Computed values

Compound; Symmetry; System; Functional; Remark; Result
Co; P63/mmc, #194; (0001) cleavage through a layer of substitutional V on Co sites, V areal density 4.78 nm⁻², i.e. 1 per 4 in-plane primitive cells, uncharged cell, interlayer spacing 1.98 Å at the cut; DFT (PBEsol); -; cohesive stress at a rigid separation of 2.2 Å 6.60 GPa
the transition state of the gas-phase abstraction BCl3 + SiCl3 → BCl2 + SiCl4; -; doublet path; ωB97X-D3(BJ); -; "d(B–Cl) of the breaking bond 2.35 Å; MBO of the breaking B–Cl bond 0.37; forming Si–Cl bond length 2.10 Å; forming-bond Si-Cl Mayer BO 0.99"
one Cl atom on free-standing graphene with a six-atom hole (one ring) whose 6 rim atoms each carry one H; -; translocation transition state; HSE06-D3(BJ) on r2SCAN+rVV10 geometries; the spin state depends on the k-mesh; M_tot (spin) 1 μ_B
monoclinic (P21/c) ZrO2 with Mg on 3.12% of the cation sites and compensating vacancies on 1.56% of the O sites; -; clamped to the polar phase's (111) plane at 0% biaxial strain, in its own lowest orientation, one quasi-random Zr31MgO63 cell; DFT (r2SCAN); "not checked against measurements; the monoclinic phase is strongly distorted"; "shortest cell edge in the pseudocubic setting 5.105 Å; intermediate-length cell edge in the pseudocubic setting 5.202 Å; length of the longest pseudocubic cell edge 5.410 Å"